Calculations on monoclinic C₄H₈B₈N₂ [C2/c] with r²SCAN+rVV10 yield a mh at 6° to [100] of 1.1 m₀, a hole effective mass along [010] of 2.7 m₀ and a hole effective mass at 6° from the normal to the ab plane of 12 m₀. Calculations on monoclinic SrFe₂F₆ [C2/m] with r²SCAN+U yield a hole effective mass along [010] of 48 m₀. Calculations on triclinic C₈H₂₄InPSi₂ [P1̄] with r²SCAN+rVV10 yield an effective hole mass 4° away from the [110] direction of 10 m₀, an effective hole mass 7° away from the [11̄0] direction of 24 m₀ and a hole effective mass at 5° from the normal to the ab plane of 30 m₀. With r²SCAN+U, we obtain for monoclinic SrCoSeO₆ [C2] a m* of holes at 16° from the normal to (100) of 2.3 m₀, a valence-band hole effective mass at an angle of 16° to c of 4.7 m₀ and a hole effective mass along [010] of 5.4 m₀. With r²SCAN+rVV10, we obtain for orthorhombic Al₂Po₃ [Imm2] a hole effective mass along the a axis of 0.22 m₀, a hole effective mass along c of 1.2 m₀ and a hole effective mass along [010] of 2.8 m₀. With r²SCAN+rVV10, we obtain for rhombohedral In₂GaNpBr₆ [R3] a hole effective mass in the ab plane of 24 m₀. Calculations on TlAg2ReBr8 [P2/m] with r²SCAN+rVV10 yield a hole effective mass along [010] of 0.19 m₀ and an effective hole mass mh parallel to [101̄] of 0.29 m₀. Calculations on tetragonal Ca₈AuSb₅ [I4̄] with r²SCAN+rVV10 yield a hole effective mass in the ab plane of 0.85 m₀ and a hole effective mass along c of 0.98 m₀. With r²SCAN, we obtain for Na2Cd2TeO6 [C2/m] a m* of holes at 16° from the normal to (100) of 5.2 m₀, a hole effective mass along [010] of 9.1 m₀ and a valence-band hole effective mass at an angle of 16° to c of 19 m₀. With r²SCAN+rVV10, we obtain for triclinic C₁₂H₂₈N₆NiS₂ [P1̄] an effective hole mass 16° away from the [11̄1] direction of 2.9 m₀, an effective hole mass 19° away from the [11̄1̄] direction of 4.3 m₀ and a m* of holes at 20° from the normal to (100) of 12 m₀. With r²SCAN, we obtain for monoclinic LiNbO₃ (lithium niobate) [C2/m] a valence-band hole effective mass at an angle of 17° to c of 0.96 m₀, a m* of holes at 17° from the normal to (100) of 2.2 m₀ and a hole effective mass along [010] of 11 m₀. Calculations on triclinic Rb₂Ni₂UTe₄ [P1̄] with r²SCAN+rVV10 yield a hole effective mass along the a axis of 0.54 m₀, an effective hole mass 12° away from the [11̄1̄] direction of 19 m₀ and an effective hole mass 12° away from the [011̄] direction of 44 m₀. Calculations on hexagonal CsAl₃(Se₂O₅)₃(SeO₃)₂ [P6̄2c] with r²SCAN yield a hole effective mass in the ab plane of 8.2 m₀ and a hole effective mass along c of 4.3 m₀. Calculations on Ba3Y2O5F2 [I4/mmm] with r²SCAN yield a hole effective mass in the ab plane of 0.92 m₀. With r²SCAN+U, we obtain for MgNiF5 [C2/c] a valence-band hole effective mass at an angle of 8° to c of 2.6 m₀, a hole effective mass along [010] of 4.9 m₀ and a m* of holes at 8° from the normal to (100) of 13 m₀. Calculations on Tl3Ag(SeO4)2 [P-3m1] with r²SCAN yield a hole effective mass in the ab plane of 9.9 m₀ and a hole effective mass along c of 4.5 m₀. With r²SCAN+rVV10, we obtain for monoclinic Lu(NO₃)(OH)₂ [P2₁] a hole effective mass along the a axis of 7.3 m₀, a hole effective mass along [010] of 8.0 m₀ and an effective hole mass along the ab-plane normal of 23 m₀. Calculations on CoO2 [C2/m] with r²SCAN+U yield a hole effective mass along [010] of 4.6 m₀, a hole effective mass at 11° from the normal to the ab plane of 5.1 m₀ and a mh at 11° to [100] of 6.3 m₀. Calculations on monoclinic C₁₂H₁₂CuN₄O₄ [C2/c] with r²SCAN+rVV10 yield a hole effective mass along c of 1.4 m₀. With r²SCAN+rVV10, we obtain for rhombohedral RbNdSeS [R3m] a hole effective mass in the ab plane of 0.61 m₀ and a hole effective mass along c of 3.6 m₀. Calculations on rhombohedral Mg₂InSbO₆ [R3] with r²SCAN yield a hole effective mass in the ab plane of 4.9 m₀ and a hole effective mass along c of 3.0 m₀. With r²SCAN, we obtain for rhombohedral NaYZn(SO₄)₃ [R3c] a hole effective mass in the ab plane of 2.5 m₀ and a hole effective mass along c of 19 m₀. With r²SCAN, we obtain for NaLiCuH3 [P21/m] a hole effective mass along [010] of 0.42 m₀, an effective hole mass 10° away from the [101] direction of 3.7 m₀ and an effective hole mass 17° away from the [101̄] direction of 9.1 m₀. Calculations on orthorhombic SrZnHf₂N₄ [Cmcm] with r²SCAN yield a hole effective mass along the a axis of 0.45 m₀, a hole effective mass along c of 1.0 m₀ and a hole effective mass along [010] of 1.5 m₀. Calculations on tetragonal CuMg₂InS₄ [I4̄2m] with r²SCAN yield a hole effective mass in the ab plane of 1.8 m₀ and a hole effective mass along c of 4.2 m₀. Calculations on monoclinic YFeGe₂O₇ [C2/m] with r²SCAN+U yield a hole effective mass along [010] of 6.4 m₀, a hole effective mass along the a axis of 14 m₀ and an effective hole mass along the ab-plane normal of 36 m₀. Calculations on rhombohedral TlAc₂PaS₆ [R3] with r²SCAN+rVV10 yield a hole effective mass in the ab plane of 1.3 m₀ and a hole effective mass along c of 5.7 m₀. Calculations on NaPb2GaO6 [R3] with r²SCAN yield a hole effective mass in the ab plane of 5.6 m₀ and a hole effective mass along c of 5.7 m₀. Calculations on monoclinic BaSr₅O₆ [C2/m] with r²SCAN yield a mh at 35° to [100] of 0.48 m₀, a hole effective mass at 35° from the normal to the ab plane of 9.6 m₀ and a hole effective mass along [010] of 27 m₀. With r²SCAN+rVV10, we obtain for monoclinic Al₂PuCl₈ [C2/c] a valence-band hole effective mass at an angle of 3° to c of 31 m₀. With r²SCAN, we obtain for rhombohedral Ag₂GeTeO₆ [R3] a hole effective mass in the ab plane of 2.9 m₀ and a hole effective mass along c of 1.3 m₀. With r²SCAN, we obtain for tetragonal CaAgTeF [P4/nmm] a hole effective mass in the ab plane of 0.43 m₀.